First-principles data

Within DFT (PBE), Sr2ZrTiO6 (Amm2) (started as Amm2) is found to have a polycrystalline shear modulus in the Voigt-Reuss-Hill approximation of 51.52 GPa, an aggregate Young's modulus Y (VRH) of 135.6 GPa, a Voigt-Reuss-Hill Poisson ratio ν$_{VRH}$ of 0.316, an isotropic aggregate V$_{P}$ of 6.193 km/s and a polycrystalline shear wave velocity of 3.212 km/s.